Crystal	Space group	Case	Method	Remark	Orbital MR (B ⊥ I, Bλ = 100 T nm, three-axis average) [%]	Orbital MR (B ⊥ I, Bλ = 1000 T nm, three-axis average) [%]	Orbital LMR at B × MFP = 100 T nm (mean of three axes) [%]	Orbital LMR at B × MFP = 1000 T nm (mean of three axes) [%]
CoPZr	Pnma, No. 62	crystal structure from r2SCAN, cell edges b, a, c in order of increasing length	r²SCAN + spin-orbit coupling + Boltzmann transport with a constant mean free path	not checked against measurements	4.1	140	0.64	9.6
MgP₄Rh₆	P-6m2, No. 187	after r2SCAN structural relaxation	HSE06 + Boltzmann transport with a constant mean free path	not checked against measurements	3.2	78	1.9	25
Ga₃Zr₂	Fdd2, No. 43	structure optimized with r2SCAN, axes chosen so that b > a > c	HSE06 + Boltzmann transport with a constant mean free path	not checked against measurements	1.2	35	0.42	13
Ir₃Lu₅	P6₃/mcm, No. 193	after r2SCAN structural relaxation	LAK + Boltzmann transport with a constant mean free path	not checked against measurements	3.6	75	1.9	25
Cu₄Si₄Y₃	Immm, No. 71	structure optimized with r2SCAN, axes chosen so that c > b > a	HSE06 + Boltzmann transport with a constant mean free path	not checked against measurements	1.3	35	0.48	10
Heusler AlPd₂Sc	Fm-3m, No. 225	after r2SCAN structural relaxation	r²SCAN + Boltzmann transport with a constant mean free path	not checked against measurements; the lattice has imaginary phonons at 295 K in one or more functionals	0.88	26	0.26	6.9
Ag₂La	Imma, No. 74	structure optimized with r2SCAN, axes chosen so that c > b > a	LAK + Boltzmann transport with a constant mean free path	not checked against measurements	2.6	67	0.90	19
FeB-type TiSi	Pnma	r2SCAN structure, axes b < c < a	PBEsol + Boltzmann transport with a constant mean free path	not checked against measurements	4.0	120	1.7	34
AlPd₂Sr₂	Fdd2, No. 43	structure optimized with r2SCAN, axes chosen so that b > a > c	PBEsol + Boltzmann transport with a constant mean free path	not checked against measurements	3.3	76	1.2	18
CaGa	Cmcm, No. 63	r2SCAN-relaxed structure, a < c < b	r²SCAN + spin-orbit coupling + Boltzmann transport with a constant mean free path	not checked against measurements; the lattice has imaginary phonons at 295 K in one or more functionals	1.1	29	0.19	5.1
D022 Al3Nb	I4/mmm	r2SCAN structure	HSE06 + Boltzmann transport with a constant mean free path	not checked against measurements	1.7	73	0.23	4.5
Ba5Ga5Pb	P-6m2	r2SCAN structure	r²SCAN + Boltzmann transport with a constant mean free path	not checked against measurements	1.5	43	0.57	10
YPtAs	P63/mmc	r2SCAN structure	r²SCAN + spin-orbit coupling + Boltzmann transport with a constant mean free path	not checked against measurements	0.73	23	0.22	5.8
InSe₂Ta	P-6m2, No. 187	after r2SCAN structural relaxation	r²SCAN + Boltzmann transport with a constant mean free path	not checked against measurements; the lattice has imaginary phonons at 295 K in one or more functionals	1.1	35	0.37	6.8
Lu3Pt4	R-3	r2SCAN structure	PBEsol + Boltzmann transport with a constant mean free path	not checked against measurements	2.8	60	1.5	26
AgSnY	P6₃mc, No. 186	after r2SCAN structural relaxation	r²SCAN + Boltzmann transport with a constant mean free path	not checked against measurements	1.2	86	0.18	6.1
RhScSi₂	Pnma, No. 62	crystal structure from r2SCAN, cell edges b, a, c in order of increasing length	LAK + Boltzmann transport with a constant mean free path	not checked against measurements	3.1	74	1.3	22
strontium digallide	P6/mmm, No. 191	after r2SCAN structural relaxation	r²SCAN + Boltzmann transport with a constant mean free path	not checked against measurements	0.44	18	0.094	4.3
BaGe₂Mg₂	I4/mmm, No. 139	after r2SCAN structural relaxation	r²SCAN + Boltzmann transport with a constant mean free path	not checked against measurements	3.2	110	0.88	7.7
hexagonal Laves phase Os₂Sc	-	after r2SCAN structural relaxation	r²SCAN + spin-orbit coupling + Boltzmann transport with a constant mean free path	not checked against measurements	1.6	46	0.66	16
L12 Ir₃Sc	-	after r2SCAN structural relaxation	r²SCAN + Boltzmann transport with a constant mean free path	not checked against measurements	1.2	33	0.66	10
B₂Ir₅Mg₂Si	P4/mbm, No. 127	after r2SCAN structural relaxation	r²SCAN + Boltzmann transport with a constant mean free path	not checked against measurements	3.7	84	2.5	44
AsCoHf	Pnma, No. 62	crystal structure from r2SCAN, cell edges b, a, c in order of increasing length	HSE06 + Boltzmann transport with a constant mean free path	not checked against measurements; its Fermi surface is small, so slight doping could change this greatly	6.5	240	0.67	7.8
NiPdSi	P-62m	r2SCAN structure	r²SCAN + spin-orbit coupling + Boltzmann transport with a constant mean free path	not checked against measurements	1.3	47	0.41	11
diiridium phosphide	Fm-3m, No. 225	after r2SCAN structural relaxation	r²SCAN + spin-orbit coupling + Boltzmann transport with a constant mean free path	not checked against measurements; the lattice has imaginary phonons at 295 K in one or more functionals	0.31	14	0.050	2.1
OsY₃	Pnma, No. 62	structure optimized with r2SCAN, axes chosen so that b > a > c	r²SCAN + Boltzmann transport with a constant mean free path	not checked against measurements	3.9	88	2.5	43
NaSn₅	P-42₁m, No. 113	after r2SCAN structural relaxation	r²SCAN + Boltzmann transport with a constant mean free path	not checked against measurements	3.4	140	0.97	13
HfPtSi	Pnma, No. 62	crystal structure from r2SCAN, cell edges b, a, c in order of increasing length	LAK + Boltzmann transport with a constant mean free path	not checked against measurements; its Fermi surface is small, so slight doping could change this greatly	5.9	180	1.4	17
PPtSc	Pnma, No. 62	crystal structure from r2SCAN, cell edges b, a, c in order of increasing length	r²SCAN + spin-orbit coupling + Boltzmann transport with a constant mean free path	not checked against measurements; its Fermi surface is small, so slight doping could change this greatly	5.4	220	1.1	20
La₂RhSi₃	P6/mmm, No. 191	after r2SCAN structural relaxation	HSE06 + Boltzmann transport with a constant mean free path	not checked against measurements	4.3	93	2.3	32
K2SrIn7	Cmcm	r2SCAN structure, axes a < b < c	PBEsol + Boltzmann transport with a constant mean free path	not checked against measurements	3.9	63	1.6	16
Rb2SbBr6	Fm-3m	r2SCAN structure	r²SCAN + spin-orbit coupling + Boltzmann transport with a constant mean free path	not checked against measurements; without dispersion, so weakly bound layers or chains may lie too far apart	0.23	15	0.40	18